Computed values

Formula & Symmetry & Case & Functional & Remark & Result \\
\hline
Sr2Pt5Cd5 & P-6m2 & - & PBE & - & N(E) within ~0.4 eV of EF 0.410 states/eV per atom \\
Ba2SnTiO6 & P4/mmm & -1.5% biaxial strain in the (110) plane & SevenNet-0 (machine-learned potential) & - & energy relative to the unstrained structure 5.949 meV/atom; direction-averaged in-plane stress σip (positive for tension) -4.688 GPa \\
orthorhombic FeO₆Pb₂Ta & Pmma, #51 & - & LDA & not the ground state; doubtful: it includes the strain energy of another functional's geometry & formation energy per atom -2.13 eV per atom \\
trigonal C₄Ge₃Si₅ & P3m1, #156 & - & PBEsol & - & formation energy per atom 0.74 eV per atom \\
orthorhombic MnTe₂Zn & Pmmm, #47 & - & HSE06 & - & net spin moment 0.00 μB per atom \\
zinc-blende NbN & F-43m & - & SevenNet-0 (machine-learned potential) & - & energy relative to wurtzite 45.45 meV/atom \\
Cs2Pb2Cl3Br3 & P-4m2 & - & PBEsol & - & formation energy per atom -1.47 eV per atom \\
orthorhombic As₃Ga₂In & Imm2, #44 & - & MACE-MPA-0 (machine-learned potential) & - & volume 25.7 A^3/atom \\